- Nb₃Se₄ (C2/m, no. 12): r2SCAN formation energy -1.0 eV per atom
- CrW (Imma, no. 74): r2SCAN formation energy 0.2 eV per atom
- F₄SnSr (P4/mmm, no. 123): r2SCAN formation energy -3.3 eV per atom
- Cl₆ErSnTl (P312, no. 149): r2SCAN+rVV10 formation energy -1.9 eV per atom
- CuNi₃Pd₂ (C2/m, no. 12): r2SCAN formation energy 0.0 eV per atom
- TlIr2F11 (Ibam): r2SCAN formation energy -1.7 eV per atom
- Au₃Pt₂Sr₈ (Cmmm, no. 65): r2SCAN formation energy -0.7 eV per atom
- Ba₂Bi₂SY₂ (I4/mmm, no. 139): r2SCAN+rVV10 formation energy -1.4 eV per atom